DFT results

LaHTeSe [#6] was studied in DFT (PBEsol), where its mean nearest-neighbor distance dNN(Se) equals 2.249 Å.
Within TASK, Ga4Zn2InMgBa2 [#21] (-1.5% biaxial strain in the (001) plane) is found to have a calculated band-gap energy of 0.00 eV.
Nb2CuS5O [#1] was studied in PBEsol+SOC, where its N(E) within ~0.4 eV of EF equals 0.290 states/eV per atom.
ZnOsCs2C6N6 [#225] was studied in HSE06 hybrid DFT, where its V/N equals 19.0 Å³ per atom.
Within evGW0@r2SCAN, LiScBaSSe2 [#63] (-1% biaxial strain in the (100) plane) is found to have a calculated band-gap energy of 2.77 eV.
Within BLYP, CuLa2Si [#225] is found to have a V/N of 26.7 Å³ per atom.
BeHgS2 [Pmc21] was studied in r2SCAN meta-GGA, where its V/N equals 19.4 Å³ per atom.
Within DFT (PBEsol), AlIn3P2As2 [#38] (+1.5% uniaxial strain along [001]) is found to have a wavenumber of the lowest-lying optical phonon at the Brillouin zone centre (negative if imaginary) of 43.14 1/cm.